## hydroxylated (101) surface of α-cristobalite SiO2, 4.9 OH nm⁻², all single silanols, reaction O-SnMe(NMe2)2* + O3 → O-Sn(NMe2)2(OOOMe)* (oxidant's insertion; following O-H* + SnMe(NMe2)3 → O-SnMe(NMe2)2* + HNMe2; the grafted Sn is bonded to one O of the surface), 1.63 nm² simulation cell
HSE06-D3(BJ)//r2SCAN+rVV10 results
remark: not checked against measurements; a spin crossing wasn't calculated; a structure isn't fully relaxed; its electronic state is in doubt; one determinant describes ozone poorly; the surface has already gained unpaired spins
transition-state energy relative to the adsorbed state: 1.25 eV

## otherwise clean Ge(001)-2×1, reaction SbH2* → SbH* + H* (decomposition of an adsorbed fragment; the group's H moves to a surface Ge atom that is bonded to its site, and its Sb atom bonds to a surface Ge atom that is bonded to its site) at neighbouring atoms of two dimers in one row (Ge-SbH2 and Ge-H), 2.56 nm² cell
RPBE//r2SCAN+rVV10 results
remark: r2SCAN+rVV10 missed its lab check on barriers; a state with two lone dangling bonds may have a lower, spin-polarized form
Ea, largest rise from a local minimum to a saddle point: 0.20 eV
back-reaction barrier (largest minimum-to-saddle climb): 0.38 eV

## Si(110), with one H on each top Si atom, etch step (*Si)(*SiH)2SiI + HI(g) → (*Si)(*SiH)SiI2 + *SiH2 (HI breaking the Si-Si chain bond), 1.25 nm² cell
HSE06-D3(BJ)//r2SCAN+rVV10 results
remark: r2SCAN+rVV10 missed its lab check on barriers; no saddle was found
intrinsic activation barrier (referenced to the adsorbed reactants): 1.93 eV